First-principles data

formula  space group  functional  result
O8 Sn1 Sr6  Fm-3m, no. 225  DFT (r2SCAN)  rms displacement along one axis at 0 K (Sr) 0.040 Å; rms displacement along one axis at 0 K (Sn) 0.031 Å; rms displacement along one axis at 0 K (O) 0.058 Å
half-Heusler VCoSn  F-43m  DFT (r2SCAN)  rms displacement along one axis at 0 K (V) 0.041 Å; rms displacement along one axis at 0 K (Co) 0.038 Å; rms displacement along one axis at 0 K (Sn) 0.033 Å
Sn(SeO₃)₂ (stannic selenite)  Pa-3, no. 205  DFT (r2SCAN)  rms displacement along one axis at 0 K (Sn) 0.034 Å; rms displacement along one axis at 0 K (Se) 0.041 Å; rms displacement along one axis at 0 K (O) 0.066 Å
AgIrTeO6  P-31c  DFT (r2SCAN)  rms displacement along one axis at 0 K (Ag) 0.042 Å; rms displacement along one axis at 0 K (Ir) 0.029 Å; rms displacement along one axis at 0 K (Te) 0.032 Å; rms displacement along one axis at 0 K (O) 0.057 Å
MgIn₂S₄ (magnesium thioindate)  I-42m, no. 121  r2SCAN+rVV10  rms displacement along one axis at 0 K (Mg) 0.061 Å; rms displacement along one axis at 0 K (In) 0.042 Å; rms displacement along one axis at 0 K (S) 0.055 Å
Ba6O5F  C2/m  DFT (r2SCAN)  rms displacement along one axis at 0 K (Ba) 0.038 Å; rms displacement along one axis at 0 K (O) 0.070 Å; rms displacement along one axis at 0 K (F) 0.071 Å
Ba2Co2ClF7  P21/m  r2SCAN+U  rms displacement along one axis at 0 K (Ba) 0.039 Å; rms displacement along one axis at 0 K (Co) 0.043 Å; rms displacement along one axis at 0 K (Cl) 0.058 Å; rms displacement along one axis at 0 K (F) 0.068 Å
KPt2S3  R-3m  DFT (r2SCAN)  rms displacement along one axis at 0 K (K) 0.073 Å; rms displacement along one axis at 0 K (Pt) 0.032 Å; rms displacement along one axis at 0 K (S) 0.048 Å
O5 Sc2 Se1  P2₁/c, no. 14  DFT (r2SCAN)  rms displacement along one axis at 0 K (Sc) 0.041 Å; rms displacement along one axis at 0 K (Se) 0.038 Å; rms displacement along one axis at 0 K (O) 0.059 Å
Ba3 Hf1 O9 Sn2  P-3m1, no. 164  DFT (r2SCAN)  rms displacement along one axis at 0 K (Ba) 0.035 Å; rms displacement along one axis at 0 K (Hf) 0.026 Å; rms displacement along one axis at 0 K (Sn) 0.028 Å; rms displacement along one axis at 0 K (O) 0.060 Å
Ag1 In1 S4 Si1  I-4, no. 82  DFT (r2SCAN)  rms displacement along one axis at 0 K (Ag) 0.054 Å; rms displacement along one axis at 0 K (In) 0.043 Å; rms displacement along one axis at 0 K (Si) 0.050 Å; rms displacement along one axis at 0 K (S) 0.056 Å
Ba4 O8 Rh1 Sb1  Cmmm, no. 65  DFT (r2SCAN)  rms displacement along one axis at 0 K (Ba) 0.035 Å; rms displacement along one axis at 0 K (Rh) 0.030 Å; rms displacement along one axis at 0 K (Sb) 0.028 Å; rms displacement along one axis at 0 K (O) 0.061 Å
InAl7N8  Cm  DFT (r2SCAN)  rms displacement along one axis at 0 K (In) 0.032 Å; rms displacement along one axis at 0 K (Al) 0.042 Å; rms displacement along one axis at 0 K (N) 0.048 Å
hollandite-type manganese(IV) oxide  -  r2SCAN+U  rms displacement along one axis at 0 K (Mn) 0.034 Å; rms displacement along one axis at 0 K (O) 0.050 Å
Al1 Mn1 O5 P1  P2₁/c, no. 14  r2SCAN+U  rms displacement along one axis at 0 K (Mn) 0.045 Å; rms displacement along one axis at 0 K (Al) 0.044 Å; rms displacement along one axis at 0 K (P) 0.041 Å; rms displacement along one axis at 0 K (O) 0.059 Å
RbGeBr₃ (rubidium germanium tribromide)  Pna2₁, no. 33  r2SCAN+rVV10  rms displacement along one axis at 0 K (Rb) 0.063 Å; rms displacement along one axis at 0 K (Ge) 0.051 Å; rms displacement along one axis at 0 K (Br) 0.061 Å
B2 In1 O6 Sc1  R-3, no. 148  DFT (r2SCAN)  rms displacement along one axis at 0 K (Sc) 0.040 Å; rms displacement along one axis at 0 K (In) 0.033 Å; rms displacement along one axis at 0 K (B) 0.051 Å; rms displacement along one axis at 0 K (O) 0.054 Å
Ba1 Cu1 Er1 Se3  Cmcm, no. 63  r2SCAN+rVV10  rms displacement along one axis at 0 K (Ba) 0.041 Å; rms displacement along one axis at 0 K (Er) 0.035 Å; rms displacement along one axis at 0 K (Cu) 0.052 Å; rms displacement along one axis at 0 K (Se) 0.042 Å
type-IV clathrate Si  P6/mmm  DFT (r2SCAN)  rms displacement along one axis at 0 K (Si) 0.049 Å
ordered Ba₀.₅Sr₀.₅O  R-3m, no. 166  DFT (r2SCAN)  rms displacement along one axis at 0 K (Ba) 0.038 Å; rms displacement along one axis at 0 K (Sr) 0.040 Å; rms displacement along one axis at 0 K (O) 0.066 Å
CsB₃O₅ (caesium triborate)  P2₁2₁2₁, no. 19  DFT (r2SCAN)  rms displacement along one axis at 0 K (Cs) 0.050 Å; rms displacement along one axis at 0 K (B) 0.055 Å; rms displacement along one axis at 0 K (O) 0.061 Å
alpha-dysprosium sesquisulfide  -  DFT (r2SCAN)  rms displacement along one axis at 0 K (Dy) 0.034 Å; rms displacement along one axis at 0 K (S) 0.049 Å
N12 P6 Se1 Zn4  I-43m, no. 217  DFT (r2SCAN)  rms displacement along one axis at 0 K (Zn) 0.041 Å; rms displacement along one axis at 0 K (P) 0.036 Å; rms displacement along one axis at 0 K (N) 0.050 Å; rms displacement along one axis at 0 K (Se) 0.039 Å
B6 Cd1 O18 Sr6 Zr1  R-3, no. 148  DFT (r2SCAN)  rms displacement along one axis at 0 K (Sr) 0.042 Å; rms displacement along one axis at 0 K (Cd) 0.038 Å; rms displacement along one axis at 0 K (Zr) 0.033 Å; rms displacement along one axis at 0 K (B) 0.054 Å; rms displacement along one axis at 0 K (O) 0.061 Å
CaSc2O4  Cmcm  DFT (r2SCAN)  rms displacement along one axis at 0 K (Ca) 0.047 Å; rms displacement along one axis at 0 K (Sc) 0.040 Å; rms displacement along one axis at 0 K (O) 0.054 Å
Ba1 Br1 Mn1 O2  Cmcm, no. 63  r2SCAN+U  rms displacement along one axis at 0 K (Ba) 0.039 Å; rms displacement along one axis at 0 K (Mn) 0.044 Å; rms displacement along one axis at 0 K (O) 0.060 Å; rms displacement along one axis at 0 K (Br) 0.052 Å
LaRh2O6  P-31m  DFT (r2SCAN)  rms displacement along one axis at 0 K (La) 0.038 Å; rms displacement along one axis at 0 K (Rh) 0.032 Å; rms displacement along one axis at 0 K (O) 0.058 Å
As4 Ge1 Zn2  Pnma, no. 62  DFT (r2SCAN)  rms displacement along one axis at 0 K (Zn) 0.049 Å; rms displacement along one axis at 0 K (Ge) 0.041 Å; rms displacement along one axis at 0 K (As) 0.042 Å
Ga1 Pd1 Sc1  Pnma, no. 62  DFT (r2SCAN)  rms displacement along one axis at 0 K (Sc) 0.049 Å; rms displacement along one axis at 0 K (Pd) 0.041 Å; rms displacement along one axis at 0 K (Ga) 0.045 Å
ordered In₀.₅Ga₀.₅N  I-42d, no. 122  DFT (r2SCAN)  rms displacement along one axis at 0 K (In) 0.034 Å; rms displacement along one axis at 0 K (Ga) 0.036 Å; rms displacement along one axis at 0 K (N) 0.050 Å
Ho1 O2 Rb1  R-3m, no. 166  DFT (r2SCAN)  rms displacement along one axis at 0 K (Rb) 0.046 Å; rms displacement along one axis at 0 K (Ho) 0.030 Å; rms displacement along one axis at 0 K (O) 0.057 Å
Ag1 F4 Na1  I4/mcm, no. 140  DFT (r2SCAN)  rms displacement along one axis at 0 K (Na) 0.068 Å; rms displacement along one axis at 0 K (Ag) 0.039 Å; rms displacement along one axis at 0 K (F) 0.068 Å